First-principles data

Within hybrid DFT (HSE06), ZnInIO6 (P321) is found to have a calculated min. direct gap of 2.99 eV.

Within hybrid DFT (HSE06), LiMg<sub>6</sub>Zn<sub>2</sub>ScO<sub>10</sub> (C2/m) is found to have a calculated min. direct gap of 5.88 eV.